Simulation summary

- hafnium zirconium nitride (HfZr2N3) (space group I4/mmm, no. 139): DFT (PBEsol) formation energy from the elements -1.98 eV/atom
- Li2CN2 (space group I4/mmm), +2% uniaxial strain along [001], other dimensions held: HSE06@PBE calculated direct gap Eg,dir 4.843 eV
- frankdicksonite (BaF2), +3% uniaxial strain along [110]: MS2 electron effective mass m* 0.50 m_e
- wurtzite MgS (space group P63mc): DFT (PBEsol) Hill-averaged shear modulus GH 17.79 GPa, Young's modulus (Voigt–Reuss–Hill average) 48.39 GPa, elastic stiffness coefficient c11 84.41 GPa, elastic stiffness coefficient c12 49.73 GPa, elastic stiffness coefficient c13 43.62 GPa